Simulation summary

r2SCAN+rVV10 gives the ligand transfer F* + Si(CH3)3(OCH3) → OCH3* + SiF(CH3)3, which hands OCH3 to a top Si atom (originally bonded to 3 O and 1 F) on α-cristobalite SiO2(101) at a surface fluorine density of 4.9 nm⁻² (simulation cell with a 1.63 nm² cross-section parallel to the surface) (remark: not checked against measurements) a ΔE_ads before reaction (negative if bound) of -0.46 eV, a reaction energy from the separated reactants to the separated products of -0.27 eV, an energy of reaction from the isolated reactants to the adsorbed products, without desorption of -0.61 eV and a reaction energy of the product desorption step of 0.34 eV. RPBE//r2SCAN+rVV10 gives the etch step (*Ge)GeH2F + HCl(g) → *GeH + GeH2ClF(g) (HCl breaking the last Ge-Ge back bond) on Ge(111) with a monolayer of H (one on each outermost Ge atom) (computational cell spanning 1.25 nm² in the surface plane) (remark: not checked against measurements) a ΔE_ads prior to reaction (< 0 when bound) of -0.06 eV, a reaction energy from separated reactants to separated products of -0.34 eV, a ΔE_rxn from isolated reactants to adsorbed products (before desorption) of -0.19 eV and an energy required to desorb the volatile reaction product of -0.15 eV. HSE06-D3(BJ)//r2SCAN+rVV10 predicts that the etch step (*N)2(*NH)Si(OH) + HCl(g) → (*N)2SiCl(OH)···*NH2 (HCl adding across the Si-N back bond (to *NH)) on β-Si3N4(0001) with 6.0 NH2 and 6.0 NH per nm² (1.50 nm² cell) (remark: not checked against measurements; a proton is already shared or passed in the adsorbed state) has a ΔE_ads prior to reaction (< 0 when bound) of -1.01 eV. ωB97M-V//r2SCAN+rVV10 gives the reaction O-H* + Ga(NMe2)3 → O-Ga(NMe2)2* + HNMe2 (first ligand exchange) on hydroxylated monoclinic HfO2(-111) with 2.3 terminal and 2.3 bridging OH/nm² (cell cross-section 1.31 nm² parallel to the surface) (remark: not checked against measurements; the reference surface relaxed to a lower form; the surface rearranged as it relaxed) an adsorption energy of the reactant before it reacts (negative values mean binding) of -3.35 eV, a reaction energy from separated reactants to separated products of -2.93 eV, an energy of reaction from isolated reactants to adsorbed products, before any product desorbs of -3.80 eV and an E_des (product) of 0.87 eV.